Calculated properties

[r2SCAN] B12Cs2H12 (space group Fm-3, cubic): B0 = 11 GPa
[r2SCAN+rVV10] kolbeckite (ScPO4·2H2O): B0 = 56 GPa